{"compound": "tetragonal SrThCu2Ge2N2", "space_group": "P4mm", "system": "(111)-oriented surface", "method": "DFT-r2SCAN", "remark": "on the second side of (111), with the saddle 0.24 eV below the gas", "barrier to splitting gaseous NH3 in r2SCAN [eV]": 0.00}
{"compound": "orthorhombic Na2Ca9Sn3O4", "space_group": "Cmmm", "system": "(010)-oriented surface", "method": "DFT-r2SCAN", "remark": "on (010), with the saddle 0.66 eV below the gas", "barrier to splitting gaseous NH3 in r2SCAN [eV]": 0.00}
{"compound": "orthorhombic Ba3ZnO", "space_group": "Cmcm", "system": "(010)-oriented surface", "method": "DFT-r2SCAN", "remark": "on (010), with the saddle 0.03 eV below the gas", "barrier to splitting gaseous NH3 in r2SCAN [eV]": 0.00}
{"compound": "tetragonal BaCdO", "space_group": "P4/nmm", "system": "(110)-oriented surface", "method": "DFT-r2SCAN", "remark": "on (110), with the saddle 0.15 eV below the gas", "barrier to splitting gaseous NH3 in r2SCAN [eV]": 0.00}